First-principles data

Task: estimate the TPSSh result for CaHg3F8 (space group Pm-3m, no. 221) (remark: doubtful: it includes the strain energy of another functional's geometry).
Answer: enthalpy of mixing ΔH_mix from the Fm-3m end members CaF2 and HgF2 -1.388 meV atom⁻¹